We ran DFT (r2SCAN) on delta-HgTi3 and found that its DOS at E_F with SOC is 0.60 per eV per atom.

We ran DFT (r2SCAN) on WRuIr2 (space group Ama2) and found that its DOS at E_F with SOC is 0.40 per eV per atom and its cohesion energy calculated with SO coupling is 6.96 eV per atom.

When Mg2PtIrO8 (space group Cmmm) is calculated with DFT (r2SCAN), the DOS at E_F with SOC is 0.41 per eV per atom and the cohesion energy calculated with SO coupling is 4.50 eV per atom.

We ran DFT (r2SCAN) on La2IrPdGe4 (space group Amm2) and found that its DOS at E_F with SOC is 0.48 per eV per atom.

When PuPdK2O6 (space group I4/mmm, #139) is calculated with DFT (r2SCAN), the DOS at E_F with SOC is 0.34 per eV per atom.

We ran DFT (r2SCAN) on PtRuMg4La2 (space group Amm2, #38) and found that its DOS at E_F with SOC is 0.65 per eV per atom and its cohesion energy calculated with SO coupling is 3.68 eV per atom.

We ran DFT (r2SCAN) on Pt3Ni3Nb2 (space group R32, #155) and found that its DOS at E_F with SOC is 0.66 per eV per atom and its cohesion energy calculated with SO coupling is 5.69 eV per atom.

We ran DFT (r2SCAN) on Zn7Au4Ba3 (space group C2/m, #12) and found that its DOS at E_F with SOC is 0.44 per eV per atom.